DFT results

DFT (PBEsol) gives phosphorus replacing oxygen in Cu₆InO₈ [I4/mmm] (1 out of 16) an energy of substitution of 2.95 eV.

r2SCAN-L predicts that a neutral O interstitial in Hf5TaC2 [P3m1] (32-atom cell) has a N(E) within ~0.4 eV of EF of 0.635 states/eV per atom.

r2SCAN+D3(BJ)-ATM gives zirconium replacing titanium (8-fold site) in Ti₅Si₃O [P6₃/mcm] (doped with 5% zirconium) a N(E) within ~0.4 eV of EF of 0.503 states/eV per atom.

r2SCAN meta-GGA gives indium replacing zinc in Ir₂Zn₂Ga [P4/mbm] (1 out of 12) an energy of substitution of 0.25 eV.